Simulation summary

According to PBE0-D3(BJ), the gas-phase reaction SbMe2(nPr) → SbMe2 + nPr has a bond dissociation enthalpy (BDE) at 298 K of 229.0 kJ/mol and a ΔS$_{rxn}$ at 298 K and 1 bar of 183 J/(mol K).